Simulation summary

Calculations on Sr2LaO3 [R-3m] with r²SCAN+rVV10 yield a bulk modulus B0 of 75 GPa. Calculations on TiV₄C [No. 139] with GGA-PBEsol yield a V/N of 12.1 Å^3/atom.